formula & space group & method & remark & top zone-centre optical mode [cm-1] \\
\hline
Li$_{4}$CaP$_{2}$ & R$\bar{3}$m & PET-MAD-S 1.6 (machine-learned potential) & without LO-TO splitting & 466 \\